We ran HSE06-D3(BJ)//r2SCAN+rVV10 with a CCSD(T) cluster correction on the etch step (*O)3SiF + HCl(g) → (*O)2SiClF + *OH (HCl breaking the Si-O back bond) on amorphous SiO₂ with a surface concentration of 1.4 free –OH sites/nm² (at the Si that starts bonded to F at 1.58, O at 1.62, O at 1.64 and O at 1.66 Å, whose 1.66 Å bond breaks, 1.45 nm² cell) (remark: r2SCAN+rVV10 missed its lab check on barriers; one patch of a glass that a learned potential made; one site of one small amorphous model; the surface is metastable, as it has a lower form) and found that its activation energy from the adsorbed state is 1.06 eV, its barrier height relative to the separated reactants is 0.76 eV and its reverse barrier is 1.87 eV.
When the reaction Si-H* + BuSH → Si-SBu* + H2 (BuSH = butanethiol) on Si(100)-(2×1), with one H on each dimer atom (1.18 nm² cell) is calculated with r2SCAN+rVV10 (remark: this method missed its lab check on barriers), the activation barrier from the adsorbed state is 1.63 eV and the TS energy relative to separated reactants is 1.27 eV.